We ran r²SCAN+rVV10 on Rb₂Sc₂PaS₆ (space group #12) and found that its conduction-band effective mass is 1.50 m_0. We ran r²SCAN+rVV10 on KZnNpSe3 (space group Cmcm) and found that its conduction-band effective mass is 0.46 m_0. When Rb2ZrW3O12 (space group R-3m) is calculated with DFT-r2SCAN, the conduction-band effective mass is 1.50 m_0. When LaTeBr (space group Pnma) is calculated with r²SCAN+rVV10, the conduction-band effective mass is 0.56 m_0.